Simulation summary

* zinc-blende ZnS (space group F-43m, #216), titanium dopant on a zinc site: DFT (r2SCAN) Bader charge of the Ti atom in charge state +2 1.85 e, Bader charge of the Ti atom in charge state +1 1.70 e, Bader charge of the Ti atom in charge state 0 1.42 e